Calculated properties

We ran ωB97M-V/SMD//B3LYP-D4 on Si–O bond cleavage in Si(OSiH3)2(OH)-OSiH3 (a cluster model of SiO2) by H2F3⁻ in aqueous solution (1 M etchant, 3 more waters treated explicitly, associative channel) (remark: this method missed its lab check) and found that its gas-phase electronic energy term in the Gibbs free energy barrier ΔG‡ at 25 °C is -78.7 kJ mol⁻¹, its implicit-solvent correction to the activation free energy at 25 °C is 45.5 kJ mol⁻¹, its zero-point vibrational energy (ZPVE) contribution to the Gibbs energy of activation at 25 °C is 12.1 kJ mol⁻¹, its thermal enthalpy component of the free energy barrier at 25 °C is -3.2 kJ mol⁻¹ and its −TΔ‡S (25 °C) is 68.2 kJ mol⁻¹. When the aqueous SiH(SiH3)2-SiH3 + H3O⁺ reaction (acid hydrolysis of the Si–Si bond in a cluster model of silicon) (with 3 extra water molecules treated explicitly, 1 mol L⁻¹ etchant, direct pathway involving no adduct) is calculated with ωB97M-V/SMD//B3LYP-D4 (remark: this method missed its lab check; probably too high, as the hydronium must stay beside the bond), the gas-phase electronic energy term in the Gibbs free energy barrier ΔG‡ at 25 °C is 165.4 kJ mol⁻¹, the implicit-solvent correction to the activation free energy at 25 °C is -33.1 kJ mol⁻¹, the zero-point vibrational energy (ZPVE) contribution to the Gibbs energy of activation at 25 °C is -1.4 kJ mol⁻¹, the thermal enthalpy component of the free energy barrier at 25 °C is -5.0 kJ mol⁻¹ and the −TΔ‡S (25 °C) is 64.4 kJ mol⁻¹. When the aqueous cleavage of the Ga-O bond of [Ga(OH)3-OSi(OH)3]⁻ (a cluster model of a silicate of Ga) by acid hydrolysis with H3O⁺ (3 further explicit waters, etchant at 1 mol/L, hydrolysis) is calculated with ωB97M-V/SMD//B3LYP-D4 (remark: this method missed its lab check; the metal has fewer neighbors than in many solids, so may react far more easily than its film; the metal may hold too few waters; ωB97M-V's barriers on metals are below measured ones; forms with a further bridge, which can be much lower, were left out), the gas-phase electronic energy term in the Gibbs free energy barrier ΔG‡ at 25 °C is 67.0 kJ mol⁻¹, the implicit-solvent correction to the activation free energy at 25 °C is -28.9 kJ mol⁻¹, the zero-point vibrational energy (ZPVE) contribution to the Gibbs energy of activation at 25 °C is -5.0 kJ mol⁻¹, the thermal enthalpy component of the free energy barrier at 25 °C is -0.5 kJ mol⁻¹ and the −TΔ‡S (25 °C) is 0.1 kJ mol⁻¹. When HF attack on a Si(OSiH3)(OH)2-OSiH3 cluster representing SiO2 with Si–O bond rupture in aqueous medium (1 M etchant, 4 more waters treated explicitly, associative channel) is calculated with ωB97M-V/SMD//B3LYP-D4 (remark: this method missed its lab check), the gas-phase electronic energy term in the Gibbs free energy barrier ΔG‡ at 25 °C is -20.2 kJ mol⁻¹, the implicit-solvent correction to the activation free energy at 25 °C is -1.0 kJ mol⁻¹, the zero-point vibrational energy (ZPVE) contribution to the Gibbs energy of activation at 25 °C is 16.7 kJ mol⁻¹, the thermal enthalpy component of the free energy barrier at 25 °C is -5.7 kJ mol⁻¹ and the −TΔ‡S (25 °C) is 69.7 kJ mol⁻¹.